DFT results

## single-layer MoS2 with 2.9 adsorbed Cl atoms per nm², reaction HCl(g) → Cl(surface) + 1/2 H2(g), 1.40 nm² cell
rev-vdW-DF2//r2SCAN+rVV10 results
remark: not checked against measurements; a rebuilt layer, which a real surface needn't reach; this coverage is unstable against its neighbours, or a lower structure was missed
mean reaction energy between zero coverage and this coverage: 1.40 eV

## gas-phase reaction Si(CH3)3(N(CH3)2) + SiF(OH)(OSiH3)2 → Si(CH3)3(OSiF(OSiH3)2) + HN(CH3)2, second reactant: a molecular model of a silanol beside a fluoride; surface modeled: silica
ωB97X-D3(BJ) results
length of the reacting Si–N bond in the first reactant: 1.74 Å
Si–N Mayer bond order in the first reactant (reacting bond): 1.07
Hirshfeld charge q_Si in reactant 1: 0.41 e
length of the reacting H–O bond in the second reactant: 0.96 Å
Mayer bond order of the reacting H-O bond in the second reactant: 0.93

## α-cristobalite SiO2(101) with 4.9 single silanols per nm², band of the twist of SiH2 bonded to I and O (mixed with the rock of SiH2 bonded to I and O; one mode per cell) at the reacting site before the step O-SiH2I* + H2O → O-SiH2(OH)* + HI (earlier: SiH2I2 binds at O-H and loses I as HI), 1.6 nm² cell
DFT (PBEsol) results
remark: not checked against measurements
infrared intensity I_⊥ (per cell, field perpendicular to the surface plane): 0.1 km/mol

## amorphous In-Ga oxide (In:Ga = 1:1), Ga atom (bonded to 4 O; 3.79 Å from the defect) at an O vacancy holding one H (charge +1; as H on metal; the missing O was bonded to 3 In and 1 Ga; nearest metals Ga at 1.8 Å, In at 2.3 Å, In at 2.4 Å, Ga at 3.2 Å and In at 3.3 Å)
HSE06 on r2SCAN geometries results
remark: such values missed their lab check; a learned potential made the glass
⁷¹Ga QCC (C_Q): 30.5 MHz

## the gas-phase dissociation CCl2I⁺ → CCl2⁺ + I
ωB97M-V//ωB97X-D3(BJ) results
remark: not checked against measurements
dissociation energy D_0: 2.89 eV

## Ir(111) slab with a p(2×2) array of O adatoms in threefold fcc positions (¼ monolayer), N atom (in C10H28N5Ta; bonded to H, 2 C and Ta) of reacted Ta(NMe2)5 (split into C10H28N5Ta (on Ir and O) and 2 × H (on Ir)), coverage 0.98 per nm²
r2SCAN ΔSCF on r2SCAN+rVV10 geometries results
remark: not checked against measurements; other products may be lower
N 1s XPS chemical shift vs. the mean for inequivalent N atoms bonded to 2 C and Ta in gas-phase Ta[N(CH3)2]5 (adsorbate-free surface work function added): 2.24 eV
initial-state part of the N 1s shift (relative to N bonded to 2 C and Ta in gaseous Ta(NMe2)5, the mean over its unlike such atoms, after adding the adsorbate-free surface's work function): 3.17 eV
final-state (screening) part of the N 1s shift (relative to N bonded to 2 C and Ta in gaseous Ta(NMe2)5, the mean over its unlike such atoms, after adding the adsorbate-free surface's work function): -0.93 eV

## Si27C18O45H54 supercell representing low-k OSG (SiCOH) with 2 terminal methyls per 3 Si, reaction Si-CH3 + NH3 → Si-NH2 + CH4 of one molecule with one Si-CH3 bond, at one 1.84 Å bond picked as typical, with the attacked Si bonded to 3 O and 1 C, and the leaving C to 3 H and 1 Si at angles of 109°, 111° and 113° to the bond, with the molecule beside it, before it reacts
r2SCAN+rVV10 results
remark: the glass is a bond-switching model
distance of the departing carbon atom from the attacked silicon atom: 1.83 Å
distance of the molecule's nitrogen atom from the attacked silicon atom: 3.63 Å
d(N_molecule–H_transferred): 1.02 Å
distance d(C–H) between the leaving and transferred atoms: 3.25 Å

## CH2CO(a) → CHCO(a) + H(a) on the W(110) facet
r2SCAN+rVV10//rev-vdW-DF2 results
remark: not checked against measurements
reaction energy E_rxn, non-interacting separate adsorbates: -0.88 eV

## the gas-phase dissociative ionization e⁻ + TiMeF2 → TiMeF + F⁺ + 2 e⁻
B2GP-PLYP-D3(BJ)//ωB97X-D3(BJ) results
remark: not checked against measurements
thermochemical threshold at 0 K: 23.82 eV

## a free-standing (111) film of 5 cation layers cut from polar orthorhombic (Pca21) ZrO2, polar axis c, with 1 × (O replaced by 2 F) on each face per 46 Å² cell
r2SCAN on r2SCAN+rVV10 geometries results
remark: not checked against measurements; includes the effect of the field from its faces' net charge; it may have no barrier to the lower form; only metastable
slab excess energy over the bulk crystal and isolated HF and H2O at 0 K, divided by the combined area of both faces: 0.505 J m⁻²
ΔE vs. bulk m-phase (P21/c) and free HF and H2O at 0 K: 194.3 meV per cation
total-energy change per oxygen atom of the bare film replaced by 2 F, with uptake of HF and release of H2O (exothermic if negative): -2.408 eV

## gallium zinc oxide (amorphous, 2 Ga per 1 Zn), O atom (bonded to 3 Ga at 1.88 to 1.91 Å), defect-free, quenched sample 2
HSE06 on r2SCAN geometries results
remark: such values missed their lab check; a learned potential made the glass
nuclear quadrupole coupling constant C_Q of ¹⁷O: 6.49 MHz

## Mo adatom on Si-precovered tetragonal MoSi2(112) (Si termination plus 7.3 Si adatoms/nm²), 1.24 nm² cell
r2SCAN+rVV10//rev-vdW-DF2 results
remark: the same calculation in rev-vdW-DF2 missed its lab check on clean surfaces; the search may have missed a lower arrangement of the layer
formation energy relative to Mo(s): -0.24 eV
change in E_ads with respect to the pristine surface (positive = less strongly bound): -0.88 eV

## Ga dangling bond (backed by three N) with added F near the interface of SiO2 on the polar faces of Al0.25Ga0.75N, 0.5 Å into the Al0.25Ga0.75N from interface 1, the metal face, (0001), of Al0.25Ga0.75N against SiO2
TASK results
remark: one site in one model; one charge is only metastable; a lower structure may be missing; the passivant doesn't stay bonded at the defect; the defect moves or rebonds away from this site; the same calculation in HSE06 missed its lab check
thermodynamic charge-state transition energy (-1/-2) from the valence band top of Al0.25Ga0.75N: 4.07 eV

## the gas-phase dissociative ionization e⁻ + Se(NHMe)2 → Se(NHMe) + NHMe⁺ (rearranged) + 2 e⁻
B2GP-PLYP-D3(BJ)//ωB97X-D3(BJ) results
remark: not checked against measurements
thermochemical threshold at 0 K: 8.01 eV

## bare Rh(111), surface Rh atom (bonded to H and 9 Rh; 0.1 Å above the adsorbate-free surface's top heavy atom) beside intact adsorbed SiMe4, coverage 1.01 per nm²
RPBE ΔSCF on r2SCAN+rVV10 geometries results
remark: its lab check passed, but had no case like this
Rh 3d5/2 XPS peak position on a Fermi-referenced binding-energy scale calibrated with one measured line: 306.83 eV
Rh 3d5/2 binding energy shift relative to the substrate peak: -0.39 eV

## gaseous HfCl3(OSiMe3), name: trichloro(trimethylsiloxo)hafnium
binary-encounter-Bethe (BEB) theory on Hartree-Fock orbitals with an ωB97M-V threshold results
remark: not checked against measurements; Hartree-Fock's electronic state may differ from DFT's
total electron-impact ionization cross section at 12 eV: 0.302 Å²
total electron-impact ionization cross section at 15 eV: 2.15 Å²
total electron-impact ionization cross section at 20 eV: 8.17 Å²
total electron-impact ionization cross section at 30 eV: 16.5 Å²
total electron-impact ionization cross section at 50 eV: 23.3 Å²
total electron-impact ionization cross section at 70 eV: 24.8 Å²

## Ga2O3 (amorphous), Ga atom (bonded to 4 O; 3.66 Å from the defect) at interstitial H (charge -1; as a hydroxyl; nearest metals Ga at 2.4 Å, Ga at 2.7 Å, Ga at 3.6 Å, Ga at 3.7 Å and Ga at 3.7 Å)
HSE06 on r2SCAN geometries results
remark: such values missed their lab check; a learned potential made the glass; metals trap two of the electrons, and in HSE06 such forms are almost never as stable as charge +1
⁷¹Ga QCC (C_Q): -24.0 MHz

## Si(111) with a single fluorine atom chemisorbed on each first-layer silicon atom, etch step (*Si)SiF3 + H2O(g) → *SiH + SiF3(OH)(g) (H2O breaking the last Si-Si back bond; once the site has reacted with 2 F2), 1.15 nm² cell
r2SCAN+rVV10 results
remark: not checked against measurements; an adsorbed atom starts beneath the surface
adsorption energy of the pre-reaction complex (negative if exothermic): -0.45 eV

## RuAl (space group Pm-3m), step along [011] on the Al-ended (100) surface, unreconstructed, one layer high, from the vicinal (3 -1 1) surface with terraces 6.3 Å wide, lowest-energy edge termination in PBEsol at midway chemical potentials, whose least coordinated atom is Al with 6 neighbours, stoichiometric, for the Al atom with 13 neighbours within 3.09 Å
DFT (PBEsol) results
z − z_bulk (z along the outward normal of the vicinal surface): -0.05 Å
average bond length change relative to bulk: -0.9 %

## an isolated pair of neutral Ne and Pd atoms, lowest electronic state found, relative to the separate atoms
scalar-relativistic MP2 results
remark: not checked against measurements
two-body interaction energy at 0.6 Å separation: 501.7 eV
two-body interaction energy at 0.7 Å separation: 294.1 eV
two-body interaction energy at 0.8 Å separation: 180.7 eV
two-body interaction energy at 0.9 Å separation: 114.4 eV
two-body interaction energy at 1 Å separation: 72.77 eV
two-body interaction energy at 1.1 Å separation: 46.02 eV

## the aqueous cleavage of the Si-N bond of Si(OH)3-NHSiF3 (a cluster model of silicon nitride) by HF with H3O⁺, 3 further explicit waters, etchant at 1 mol/L, its parts already together, associative path
r2SCAN-D4/SMD//B3LYP-D4 results
remark: this method missed its lab check
Gibbs energy ΔG of the fourth TS (silicon–nitrogen bond cleavage and hydrogen transfer) relative to the separate reactants at 25 °C: 20.7 kJ/mol
Gibbs energy ΔG of the post-reactive complex relative to the reactants at infinite separation (25 °C): -31.2 kJ/mol

## a shorted capacitor of tetragonal (P4mm) BaTiO3 (001) between Pt(001) electrodes, 17 cation planes thick, ending in BaO, at -2% biaxial strain, fcc Pt strained to fit the film, abrupt single-domain model, at the interface that the polarization points toward
r2SCAN+rVV10 results
remark: not checked against measurements
interfacial Ba–Pt contact density (Ba in the film, Pt in the electrode): 33.1 per nm²
minimum Ba(film)–Pt(electrode) interatomic distance d_min: 3.13 Å
average length of interfacial contacts between Ba atoms of the film and Pt atoms of the electrode: 3.95 Å

## an isolated pair of neutral In atoms, lowest electronic state found, spin-unrestricted
scalar-relativistic LDA results
remark: unlike r2SCAN's
N_α − N_β at R = 0.5 Å: 2

## adsorbed copper cluster of 4 atoms on clean GaN(10-10), lowest form found, unreacted with the surface
HSE06+D3(BJ)//r2SCAN+rVV10 results
remark: the same calculation in r2SCAN+rVV10 missed its lab check; the flat form isn't level
E_b = [n E_adatom/slab − E_cluster/slab − (n − 1) E_slab]/n: 0.58 eV
energy released per atom on forming the adsorbed cluster from free gas-phase atoms (positive if exothermic): 2.73 eV
dissociation energy into adsorbed 2-atom and 2-atom clusters: 0.67 eV